Simulation summary

## AlZn2AgS4 [I-42m, No. 121], Li(Zn)
HSE06 hybrid DFT results
transition level ε(0/-) measured from the VBM: 0.41 eV
transition level ε(0/-) measured down from the CBM: 2.68 eV

## Sr2RhN [P4/mmm], (100) surface, ending in half a plane of Sr over SrRhN
r2SCAN+rVV10 results
mean tensile surface stress (τ_11 + τ_22)/2: 1.4 N/m

## HfSiO4 [I41/amd], Al on Si's site next to N on O's site
HSE06 hybrid DFT results
remark: Al_Si–N_O(+6) has rearranged away from the named sites; Al_Si–N_O(+6) may not be converged; shallow levels aren't counted
highest stable q: 6 e

## weberite-type TaY3O7 [C222_1, No. 20], Gd(Y), site 4a at -0.03 0 0
r2SCAN with HSE06 band edges results
remark: Its formation energy is below zero at every Fermi level, so either the crystal takes up this defect in bulk, or a competing phase that would limit it isn't listed, or that is only the error of Gd's chemical potential; 4f levels left out
transition level ε(0/2-) measured from the VBM: 4.26 eV
transition level ε(0/2-) measured down from the CBM: 0.89 eV

## Sr9Cu2Zn4O14 [C2/m], (001) surface, ending in Zn over O, from the bulk band edges
HSE06 hybrid DFT results
CBM depth below vacuum: 1.61 eV

## rhombohedral BaTiO3 [R3m], Ru on Ti's site, in the growth that favours it most
r2SCAN with HSE06 band edges results
defect formation energy at the valence band maximum (q = +4): -4.01 eV
defect formation energy at the valence band maximum (q = +3): -3.56 eV
defect formation energy at the valence band maximum (q = +2): -2.87 eV
defect formation energy at the valence band maximum (q = +1): -1.98 eV
defect formation energy at the valence band maximum (q = 0): 0.21 eV
defect formation energy at the valence band maximum (q = -1): 2.69 eV

## 3C-silicon carbide, Sn(C)
HSE06 hybrid DFT results
transition level ε(3+/2+) measured from the VBM: 0.18 eV
transition level ε(3+/2+) measured down from the CBM: 2.05 eV
transition level ε(2+/+) measured from the VBM: 0.51 eV
transition level ε(2+/+) measured down from the CBM: 1.72 eV
transition level ε(+/0) measured from the VBM: 0.96 eV
transition level ε(+/0) measured down from the CBM: 1.27 eV

## BiScO3 [R3c], (10-10) surface, ending in O over O and BiSc, from the bulk band edges
HSE06 hybrid DFT results
ionisation energy: 6.49 eV

## CaTe2O5 [P2_1/c, No. 14], C(O), site 4e at 0.48 0.61 0.09
r2SCAN with HSE06 band edges results
remark: further charges may be stable
unpaired electron number in the q = +4 state: 0.00
unpaired electron number in the q = +2 state: 0.00
unpaired electron number in the q = +1 state: 1
unpaired electron number in the q = 0 state: 0.00
unpaired electron number in the q = -1 state: 1
unpaired electron number in the q = -2 state: 0.00

## Cs3B6H12Se4Br [P6_3mc, No. 186], (10-10) face, 2 H termination above Se, B, a half-occupied layer of H, B2H2 and Se
r2SCAN meta-GGA results
specific surface energy: 0.14 J/m2

## Nb$_{2}$Pd$_{3}$Se$_{8}$ [#55], cerium atom occupying a palladium lattice site, at (x, y, z) = (0.14, 0.28, 0), Wyckoff 4g
r2SCAN with HSE06 band edges results
remark: further charges may be stable
zero-phonon transition energy for electron capture by the q = +2 defect: 0.78 eV
structural relaxation energy after a defect of charge +2 captures an electron: 0.18 eV
⟨ħω⟩ (e⁻ capture, initial q = +2): 13 meV
lower bound to the Huang-Rhys S factor for electron capture at a centre in charge state +2: 13.1
classical electron capture barrier for charge state +2: 0.52 eV
E_em (radiative e⁻ capture, initial charge +2): 0.60 eV

## Hg2PBr [Pmma]
r2SCAN+rVV10 results
hull distance: 22 meV per atom
cohesive energy per atom: 1.88 eV per atom
ρ: 7.47 g/cc
formation energy E_f calculated with spin–orbit coupling (SOC): -0.271 eV per atom

## SnS2 (tin(IV) sulfide) [Fd-3m, No. 227], Cl(S), in the growth that favours it most
r2SCAN with HSE06 band edges results
E_form (E_F at midgap): -0.23 eV

## aragonite calcium carbonate [Pnma, No. 62], Cu(i)
r2SCAN with HSE06 band edges results
remark: further charges may be stable
unpaired electron number in the q = +2 state: 1
unpaired electron number in the q = +1 state: 0.00
unpaired electron number in the q = -1 state: 0.00

## TmAgSi [P-62m], (10-10) surface, ending in Ag over Si and, on the other side, ending in TmAgSi over Ag
r2SCAN meta-GGA results
mean specific surface energy: 1.58 J/m2
mean tensile surface stress τ (in-plane average): 0.9 N/m

## FeTiSb [F-43m, No. 216], (100) face, Fe termination above TiSb
r2SCAN meta-GGA results
E_vac − E_F: 3.14 eV

## Mo3WNb4 [P4/mmm, No. 123], (100) face, a half-occupied layer of Nb termination above WMo3
r2SCAN meta-GGA results
E_vac − E_F: 3.52 eV

## Li3SbO4 (lithium orthoantimonate) [P2/c, No. 13], Si(Sb)
HSE06 hybrid DFT results
remark: further charges may be stable
transition level ε(+/-) measured from the VBM: 1.62 eV
transition level ε(+/-) measured down from the CBM: 3.53 eV

## AlSiAsS [P3m1, No. 156]
r2SCAN+rVV10 results
exfoliation energy: 15.1 meV/Å²
exfoliation energy per atom: 43 meV per atom
exfoliation energy for a more favorable stacking order: 16.3 meV/Å²
vacuum level shift ΔE_vac across the layer: 0.79 eV

## CaMgSi2O6 (calcium magnesium metasilicate) [C2/c, No. 15], P(Si)
HSE06 hybrid DFT results
transition level ε(+/-) measured from the VBM: 4.44 eV
transition level ε(+/-) measured down from the CBM: 2.06 eV

## SnZnCu2Se3S [P1, No. 1], v(Zn), in the growth that favours it most
r2SCAN with HSE06 band edges results
defect formation energy at the valence band maximum (q = 0): 1.80 eV
defect formation energy at the valence band maximum (q = -1): 1.83 eV
defect formation energy at the valence band maximum (q = -2): 1.96 eV

## GaIn3O6 [Ia-3, No. 206], H(i), in the growth that favours it most
r2SCAN with HSE06 band edges results
defect formation energy at the valence band maximum (q = +1): -1.76 eV
defect formation energy at the valence band maximum (q = 0): 0.97 eV

## Mg3TeO6 (magnesium orthotellurate) [R3, No. 146], v(Mg), site 3a at 0 0 0.49, in the growth that favours it most
r2SCAN with HSE06 band edges results
E_form (E_F at midgap): 3.03 eV

## BeLiP [P4/nmm, No. 129], Mg(Li), in the growth that favours it most
r2SCAN with HSE06 band edges results
defect formation energy at the valence band maximum (q = +1): -0.30 eV
defect formation energy at the valence band maximum (q = 0): 1.44 eV

## GaMg2AgS4 [I-42m, No. 121], Al(Mg)
HSE06 hybrid DFT results
remark: further charges may be stable
transition level ε(+/0) measured from the VBM: 3.20 eV
transition level ε(+/0) measured down from the CBM: 0.06 eV

## Al2CaSr5O8F2 [Fmm2, No. 42], Cr(Al), in the growth that favours it most
r2SCAN with HSE06 band edges results
defect formation energy at the valence band maximum (q = +3): -4.21 eV
defect formation energy at the valence band maximum (q = +2): -3.65 eV
defect formation energy at the valence band maximum (q = +1): -2.08 eV
defect formation energy at the valence band maximum (q = 0): 1.18 eV
defect formation energy at the valence band maximum (q = -1): 5.60 eV
defect formation energy at the valence band maximum (q = -2): 10.72 eV

## orthorhombic lanthanum tantalate, F(O), site 4a at 0 0.34 0.78, in the growth that favours it most
r2SCAN with HSE06 band edges results
remark: further charges may be stable; The perfect crystal gains by a distortion that a defect or a carrier set off in another calculation, so it is probably unstable at 0 K, and these numbers are for the undistorted form
defect formation energy at the valence band maximum (q = +1): -3.59 eV

## Li8PbO6 (octalithium plumbate) [R-3, No. 148], v(Li), site 18f at 0.02 0.37 0.88, in the growth that favours it most
r2SCAN with HSE06 band edges results
remark: further charges may be stable
defect formation energy at the valence band maximum (q = +1): 1.92 eV
defect formation energy at the valence band maximum (q = 0): 1.56 eV
defect formation energy at the valence band maximum (q = -1): 2.70 eV

## baddeleyite (zirconium dioxide), Fe(i)
HSE06 hybrid DFT results
transition level ε(4+/3+) measured from the VBM: 0.27 eV
transition level ε(4+/3+) measured down from the CBM: 4.98 eV
transition level ε(3+/2+) measured from the VBM: 2.08 eV
transition level ε(3+/2+) measured down from the CBM: 3.18 eV
transition level ε(2+/+) measured from the VBM: 3.18 eV
transition level ε(2+/+) measured down from the CBM: 2.08 eV

## Sr6GeO8 [Fm-3m, No. 225]
r2SCAN meta-GGA results
hull distance: 143 meV per atom
cohesive energy per atom: 5.22 eV per atom
ρ: 4.80 g/cc

## Mn3(PO4)2 (manganous phosphate) [P2_1/c, No. 14], (10-4) face, O termination above O, from the bulk band edges
HSE06 hybrid DFT results
ionisation energy: 7.51 eV

## Zr8ON2 [C2/m, No. 12], (001) face, O termination above Zr4N and, on the other side, Zr4N termination above Zr4N
r2SCAN meta-GGA results
mean specific surface energy: 1.73 J/m2
mean tensile surface stress τ (in-plane average): 2.0 N/m